Computed values

compound & symmetry & system & method & work function Φ [eV] \\
\hline
Cu1 P1 Sr1 & P-6m2, No. 187 & (11-20) surface plane, 14.1 Å film & r²SCAN+SOC & 2.94 \\
Co1 Mg1 Ru1 Si1 & F-43m, No. 216 & (110) surface plane, 10.3 Å film & vdW-DF-cx & 4.09 \\
3R-CaGe2 & - & (11-20) surface plane, 5.9 Å film & PBEsol & 3.64 \\
As2 Ge1 Ni5 & - & thin (001)-oriented layer, about 11 Å thick (on the ordered crystal's own axes), with Bi for the outermost As & r2SCAN & 4.11 \\
Ge3 Ni1 Y1 & Cmmm, No. 65 & (100) surface plane, 6.1 Å film & r2SCAN & 4.35 \\
Mo1 Ta4 & R-3m, No. 166 & (10-11) surface plane, 11.5 Å film & HSE06 & 3.60 \\
L12 Ni3Ge & Pm-3m & (111) surface, 4.1 Å film & PBEsol & 4.98 \\
NbMo4 & I4/m & (100) surface, 10.6 Å film & HISS & 4.25 \\